Calculated properties

Calculations on La$_{3}$BiTe$_{3}$ (R$\bar{3}$, no. 148) with HSE06 with spin–orbit coupling yield a number density of carriers of each sign without doping at room temperature of 1.2e+15 cm⁻³, a number density of carriers of each sign without doping at 600 K of 5e+17 cm⁻³ and a number density of carriers of each sign without doping at 900 K of 5.7e+18 cm⁻³.
Calculations on Mg$_{2}$HgCdS$_{4}$ (I$\bar{4}$2m, no. 121) with r2SCAN yield a largest linear electro-optic coefficient of 4.70 pm/V, a maximum electro-optic figure of merit n³r of 52.7 pm/V and a largest n³r divided by the dielectric constant along the field of 5.60 pm/V.